DFT results

Calculations on the (100) facet of tetragonal hafnium oxide (film thickness 3.6 Å) with rSCAN (remark: doubtful: it includes the strain energy of another functional's geometry) yield a surface energy per unit area of 1.13 J m-2.
With RPBE, we obtain for tetragonal MoCrAl (I4mm, no. 107) (remark: doubtful) a density of electronic states g(E) within roughly 0.4 eV on either side of the Fermi level of 0.778 states/eV per atom.
Calculations on a neutral N vacancy in Be2YN2Br (P-6m2) (24-atom cell) with r²SCAN (remark: doubtful) yield a density of electronic states g(E) within roughly 0.4 eV on either side of the Fermi level of 0.223 states/eV per atom.
With revPBE, we obtain for neutral antisite platinum on the lithium sublattice (Pt(Li)) in cubic NaLiPt4 (F-43m, no. 216) (24-site supercell) a density of electronic states g(E) within roughly 0.4 eV on either side of the Fermi level of 0.582 states/eV per atom.
With PBEsol, we obtain for tetragonal NbSiAs (P4/nmm, no. 129) a density of electronic states g(E) within roughly 0.2 eV on either side of the Fermi level of 0.198 states/eV per atom.
Calculations on TiTaGe2Si2 (F222) with r²SCAN yield an E_form of -0.37 eV/atom.
With PBEsol, we obtain for Si substituting for B in calcite-type AlBO3 (R-3c) (1 in 8) a substitutional energy of 3.42 eV.
Calculations on wurtzite aluminum phosphide with GFN1-xTB (tight binding) yield a bulk modulus B0 of 67 GPa. In experiments on AlP (F-43m), the bulk modulus is 95 GPa.